β-Si3N4(0001) surface with 6.0 OH/nm² and 6.0 NH/nm², recoil ejection of H from the surface, H atom 0.69 Å below the topmost atom, with 1 H-N bond to the surface, 5.403 eV recoil along the outward surface normal, 1.50 nm² cell, 0 K, single trajectory
functional: r2SCAN molecular dynamics
force on H at 1.77 fs (positive back toward the surface): 4.75 eV/Å
force on H at 4.14 fs (positive back toward the surface): 4.06 eV/Å
force on H at 8.88 fs (positive back toward the surface): 0.75 eV/Å
force on H at 15.84 fs (positive back toward the surface): -0.08 eV/Å
force on H at 24.07 fs (positive back toward the surface): -0.01 eV/Å
force on H at 31.26 fs (positive back toward the surface): 0.01 eV/Å

N vacancy near the interface of pseudomorphic Al0.5Ga0.5N on GaN(0001), 3.5 Å into the Al0.5Ga0.5N from interface 1, the Ga-face (0001) of GaN against Al0.5Ga0.5N, site bonded to 2 Al + 2 Ga
functional: HISS
remark: one site in one model; a metastable level in HSE06; the same calculation in HSE06 missed its lab check
ε(+3/+2) − E_VBM, GaN: 1.17 eV
ε(+2/+1) − E_VBM, GaN: 1.00 eV

Ti(0001) with subsurface interstitial O, most stable subsurface site within 2.15 Å of the surface, 1.9 O per nm²
functional: BEEF-vdW on rescaled rev-vdW-DF2 geometries
remark: the same calculation in rev-vdW-DF2 missed its lab check on pure metals; magnetic, but relaxed without spin
O absorption energy relative to H2O(g) − H2(g) (negative if exothermic): -2.56 eV
energy relative to the O adatom: 1.00 eV

AlSb (space group F-43m), Sb on Al's site at the intrinsic stacking fault on (111), defect charge of 0
functional: r2SCAN (VASP)
V_rel (far from the fault): 19.6 Å³

GaN(0001) covered with ¾ Cl per top-layer Ga, one impact of a neutral 15 eV Ar atom, θ_in = 0°, aimed 0.1 Å from the topmost atom, here Cl, along a line 0.13 Å from Cl 2.1 Å above the top and 0.40 Å from Ga in the top level, surface at 0 K, at peak projectile force
functional: RPBE on r2SCAN geometries
remark: not checked against measurements; one trajectory, not a mean
potential energy change ΔE_pot from the resting slab and far-off projectile: 8.60 eV

a-In-Zn-O (cation ratio In:Zn = 1:3), O atom (bonded to 1 In and 3 Zn; to 1 In and 4 Zn without the defect; 2.58 Å from the defect) at an O vacancy (charge 0; the missing O was bonded to 2 In and 1 Zn; nearest metals Zn at 1.2 Å, In at 1.9 Å, In at 2.1 Å, Zn at 3.2 Å and Zn at 3.4 Å)
functional: HSE06 on r2SCAN geometries
remark: such values missed their lab check; a learned potential made the glass
¹⁷O C_Q: -1.93 MHz

a-In-Ga-O (cation ratio In:Ga = 2:1), H atom (of a hydroxyl; nearest O at 0.969 and 2.22 Å; its O has In at 2.15 Å (which has 6 O), In at 2.16 Å (6 O)) at interstitial H (charge +1; as a hydroxyl; nearest metals In at 2.5 Å, In at 2.6 Å, In at 2.8 Å, Ga at 2.9 Å and In at 3.0 Å)
functional: HSE06 on r2SCAN geometries
remark: such values missed their lab check, which had only other elements; a learned potential made the glass; includes a lasting rearrangement of the glass
²H NMR quadrupolar coupling parameter C_Q: 0.291 MHz
electric field gradient asymmetry parameter: 0.04

a-In-Ga-O (cation ratio In:Ga = 1:5), Ga atom (with a share of the trapped electrons; neighbours O at 1.89, 1.89 and 1.94 Å; nearest metal Ga at 2.49 Å; 4.55 Å from the defect) at an O vacancy holding one H (charge -1; as H on metal; the missing O was bonded to 3 Ga; nearest metals Ga at 1.6 Å, Ga at 1.8 Å, Ga at 2.5 Å, Ga at 3.4 Å and Ga at 3.6 Å)
functional: r²SCAN
remark: such values missed their lab check; a learned potential made the glass; metals trap two of the electrons, and in HSE06 such forms are almost never as stable as charge +1
⁷¹Ga quadrupole coupling constant (C_Q): 15.7 MHz
electric field gradient asymmetry parameter: 0.58

Ta at the coincidence interface of Ru(0001) with N-terminated WC-type TaN(0001), one solute atom per 1.01 nm², matched at 16:13 surface cells, rotated by 13.9°, TaN strained by 2.2% and 2.2%
functional: PBEsol
remark: the same calculation in r2SCAN missed its lab check; an idealized interface, with no sites tried inside the TaN; the fracture surfaces are metastable
Rice-Wang change in work of separation per solute atom, solute on the TaN fracture surface (negative if embrittling): 0.40 eV

freestanding (010)-oriented ZrO2 thin film 6 cation layers thick, cut from the ferroelectric orthorhombic Pca2_1 phase, polar along c, each face carrying 1 HCl per 27 Å² surface cell
functional: one-shot HSE06 on r2SCAN+rVV10 orbitals and geometries
remark: not checked against measurements; the bare film is only metastable
adsorption energy per HCl relative to the bare film (negative if favorable): -1.858 eV

a-In-Zn-O (cation ratio In:Zn = 1:1), O atom (bonded to 3 In and 1 Zn; 3.93 Å from the defect) at an O vacancy holding two H (charge +2; as one H on metal and a hydroxyl; the missing O was bonded to 3 In and 1 Zn; nearest metals Zn at 1.8 Å, In at 2.2 Å, In at 2.3 Å, In at 2.8 Å and In at 3.0 Å)
functional: HSE06 on r2SCAN geometries
remark: such values missed their lab check; a learned potential made the glass
¹⁷O C_Q: 2.84 MHz

amorphous Al2O3 with 7.2 OH per nm², band of the O-H stretch of hydrogen-bonded OH bonded to two Al (the lower in wavenumber of 2 such; one mode per cell) at the reacting site after the step O-H* + HfCl4 → O-HfCl3* + HCl, 1.1 nm² cell
functional: PBEsol
remark: such values missed their lab check in r2SCAN+rVV10; one small patch, and a learned potential made the glass; other bonds also changed, which the equation doesn't show; the product may have lower forms
harmonic normal-mode frequency: 2524 cm^-1

the gas-phase ion-pair formation e⁻ + CoH(cod) → CoH⁻ + cod⁺ + e⁻, cod: 1,5-cyclooctadiene
functional: PBE0-D3(BJ)//ωB97X-D3(BJ)
remark: not checked against measurements; a ground state's spin is unsure
thermochemical threshold E_th(0 K): 9.38 eV

clean monoclinic HfO2(001), ordered monolayer of the phosphonic acid C11H26NO3P (R-PO(OH)2 → RPO3H* + H*, R = 11-aminoundecyl, H* on a surface anion), surface density 2.53 molecules per nm², 2 in each cell
functional: optB88-vdW on rev-vdW-DF2 geometries
remark: this kind of calculation missed its lab check; such changes were mostly too negative; the surface may rebuild to a lower form; protons moved, so the layer isn't quite the equation's product; includes a rearrangement of the surface
WF shift vs. uncoated substrate (flat-band vacuum-level step): -1.89 eV

a shorted capacitor of tetragonal (P4mm) KNbO3 (001) between Pt(001) electrodes, 16 cation planes thick, ending in NbO2 below and KO above, fcc Pt strained to fit the film, abrupt single-domain model, polarized toward the top interface
functional: LDA on r2SCAN+rVV10 geometries
remark: the same calculation in HSE06 missed its lab check; a band edge is near the Fermi level in r2SCAN+rVV10, so carriers may spill into the film
electron SBH at the interface on the tail side of the polarization vector: -0.06 eV
conduction-band offset from the electrode Fermi level (P toward the interface): -0.11 eV
Φ_p (P pointing away from the interface): 1.59 eV
hole injection barrier at the electrode to which the polarization points: 1.63 eV

perovskite CaTiO3 with 4 K for Ca and 4 Nb for Ti in 8 formula units, one quasi-random cell, stress-free
functional: r2SCAN+rVV10
remark: not checked against measurements; the perovskite cell's tilts and polarity may come from its cation order
energy of formation from the perovskites, 0.5 CaTiO3 + 0.5 KNbO3: 177.6 meV per formula unit